First-principles data

## Nb2V3Fe (space group P63/mmc), (10-10) surface, 12.9 Å film
DFT (r2SCAN) results
density of states within about 0.2 eV of the Fermi level: 1.194 states/eV per atom